Compound, Space group, System, Method, Result
Ti4C3N, "Pm-3m, no. 221", +1.5% strain applied along the [001] axis, PET-MAD-S 1.6 (machine-learned potential), "energy relative to the unstrained cell 3.246 meV/atom; uniaxial stress, positive in tension 6.736 GPa"
Ge5Si3, "Pmm2, no. 25", -0.75% strain applied along the [100] axis, GFN1-xTB (tight binding), "energy relative to the unstrained cell 0.419 meV/atom; uniaxial stress, positive in tension -0.771 GPa"
HfMoN2, P-3m1, "+2% biaxial strain in the (11-20) plane, other dimensions held", PET-MAD-S 1.6 (machine-learned potential), "energy relative to the unstrained cell 19.54 meV/atom; mean in-plane stress, positive in tension 13.76 GPa"
BaSrZr2O6, Amm2, +1.5% shear strain between [010] and [001], PBEsol, energy relative to the unstrained cell 0.312 meV/atom; shear stress 1.036 GPa
ZnCdO2, "P3m1, no. 156", (0001)-plane biaxial strain: -0.75%, PBEsol, "energy relative to the unstrained cell 0.786 meV/atom; mean in-plane stress, positive in tension -1.073 GPa"
GaInPSb, "Pmm2, no. 25", (100)-plane biaxial strain: -1.2%, SevenNet-l3i5+D3(BJ) (machine-learned potential), "energy relative to the unstrained cell 2.257 meV/atom; mean in-plane stress, positive in tension -1.129 GPa"
tungsten(IV) sulfide (WS2), -, "two-dimensional (2D) nanosheet, +4% equibiaxial in-plane strain", r2SCAN, "energy relative to the unstrained cell 51.75 meV/atom; mean in-plane stress, positive in tension 6.640 N/m"
ZrHfSi2O8, "C222, no. 21", "uniaxial ε_[100] = +1%, ε⊥ = 0", PBE, "energy relative to the unstrained cell 0.956 meV/atom; uniaxial stress, positive in tension 2.661 GPa"